First-principles data

r2SCAN+rVV10 run on PtTi2Te4 (space group C2/m) finished: atomic volume = 24 A^3/atom
r2SCAN run on strontium iron nickel silicide SrFe5Ni4Si4 (space group #140) finished: net spin moment = 0.0 Bohr magnetons per atom
DD-r2SCANH with spin-orbit coupling run on zinc aluminum sulfide (space group #4) finished: difference between the lowest direct and fundamental band gaps (E_dir − Eg) in DD-r2SCANH = 0.05 eV
HSE06 run on nickel molybdenum oxide Ni3MoO6 (space group #146) finished: calculated electronic band gap = 2.6 eV
r2SCAN run on intermetallic Nb3Cu (space group #223) finished: incompressibility = 176 GPa
diffusion Monte Carlo on cohesion (with LDA's fixed nodes, against r2SCAN) run on β-triberyllium dinitride finished: diffusion Monte Carlo correction to the cohesive energy = -0.22 eV/atom
r2SCAN+rVV10 run on CuSnP (space group P-3m1) finished: atomic volume = 19 A^3/atom
r2SCAN run on magnesium cadmium silicide MgCdSi (space group #216) finished: ρ = 4.29 g/cm3, ΔE vs. competing phases = 73 meV per atom, atomization energy per atom = 2.51 eV/atom, N(EF) = 0.07 per eV per atom